crystal & symmetry & case & functional & out-of-plane strain normal to (0001) [%] \\
\hline
Al$_2$Cu$_3$Co$_2$ & R3m & biaxially strained by +1% in the (0001) plane & PBEsol & -0.581 \\